## ordered WS0.5Se1.5, freestanding sheet
HSE06@PBE results
remark: doubtful
E_vac − E_CBM: 3.35 eV

## PbGeSSe (Pm), (001)-plane biaxial strain: +1.2%
rev-vdW-DF2 results
strain energy: 1.893 meV per atom
average in-plane stress (tensile positive): 1.066 GPa